DFT-PBE predicts that TlInPb2I6 in Amm2 has a mean electronic relative permittivity of 6.446 and a long-wavelength refractive index (mean over directions) of 2.539.
DFT-PBE predicts that monoclinic Zn$_{3}$Tl$_{3}$AlGa$_{2}$O$_{12}$ in Cm, No. 8 (remark: doubtful) has a hole mass (harmonic mean over directions) of 1.116 m_e.
revPBE predicts that the (001) surface of monoclinic NaBiO$_{2}$ in C2/c, No. 15 (slab thickness = 9.6 Å) has an ionization energy of 4.19 eV.
DFT-PBEsol gives the (010) surface of orthorhombic MgZn$_{3}$O$_{4}$ in Amm2, No. 38 (slab thickness = 3.9 Å) a surface energy of 2.88 J/m².